Simulation summary

r2SCAN gives ordered Ge$_{0.125}$Si$_{0.875}$ in No. 115 a volume of 20.4 Å³ per atom.
PBEsol gives SrCdO2 in P4/mmm, no. 123 a volume of 14.8 Å³ per atom.
PBEsol predicts that IrCo$_{2}$Si$_{3}$ in No. 123 has a volume of 11.3 Å³ per atom.
r2SCAN gives ZrNb2Pt in P42/mmc a volume of 18.1 Å³ per atom.